B₄Mo₃ in #71 / r2SCAN / magnetic moment: 0.0 μB/atom
Ir₂Zn in #164 / r²SCAN+rVV10 / magnetic moment: 0.0 μB/atom
LaIr2Ge2 in P4/nmm / r2SCAN / magnetic moment: 0.0 μB/atom
In₄Mg₃ in #148 / r²SCAN+rVV10 / magnetic moment: 0.0 μB/atom